Simulation summary

Formula, System, Theory, Remark, Result
clean Si(100)-p(2×2) surface with asymmetric dimers, "C atom (bonded to 3 H and C; C-C 1.51 Å) of intact adsorbed AlEt3, adsorption density 0.85 nm⁻²", HSE06 ΔSCF on r²SCAN+rVV10 geometries, "not checked against measurements; at best metastable, as a reacted form is lower", E_B(C 1s) − E_B(C 1s of C bonded to 3 H and C in gaseous AlEt3) -1.03 eV
(101)-oriented α-cristobalite SiO2 with a single-silanol surface concentration of 4.9 × 10¹⁴ cm⁻², "C atom (in C8H23HfN4; bonded to 3 H and C; one of 2 alike) of the adsorbed product of the step O-Hf(NEtMe)3* + Me2NNH2 → O-Hf(NEtMe)2(NHNMe2)* + HNEtMe (earlier: Hf(NEtMe)4 binds at O-H and loses NEtMe as HNEtMe), adsorption density 0.61 nm⁻²", HSE06 ΔSCF on r²SCAN+rVV10 geometries, not checked against measurements; the product may have lower forms, BE(C 1s) − BE(C 1s of C bonded to 3 H and one C in Hf(NEtMe)4 gas) -0.44 eV